Computed values

YRuPdSi$_2$ [I-4m2] by r2SCAN => a 4.058 Å, lattice parameter c 10.03 Å